- Fe<sub>5</sub>Ni (space group Cmmm): DFT-r2SCAN E<sub>f</sub> -0.05 eV per atom
- Li<sub>3</sub>MgAl<sub>2</sub> (space group I4<sub>1</sub>/amd): r2SCAN+rVV10 E<sub>f</sub> -0.15 eV per atom
- Sc<sub>3</sub>RhO<sub>6</sub> (space group R-3): r2SCAN+rVV10 E<sub>f</sub> -3.17 eV per atom
- chalcopyrite MgSnP<sub>2</sub>: DFT-r2SCAN E<sub>f</sub> -0.41 eV per atom
- Hf₂AgN (space group P6₃/mmc): DFT-HSE06 E<sub>f</sub> -0.88 eV per atom
- Nb<sub>4</sub>WSi<sub>3</sub> (space group I4/mcm): DFT-r2SCAN E<sub>f</sub> -0.63 eV per atom
- LiGeSbTe3 (space group Imm2): r2SCAN+rVV10 E<sub>f</sub> -0.34 eV per atom
- FeIrBr<sub>6</sub> (space group P-31c): r2SCAN+rVV10 E<sub>f</sub> -0.54 eV per atom